| formula | space group | functional | volume [Å3/atom] |
|---|---|---|---|
| Co6SiP2 | I4/mmm | r2SCAN+rVV10 | 11.3 |
| BaCr2SnS5 | P21/c | r2SCAN meta-GGA | 25.1 |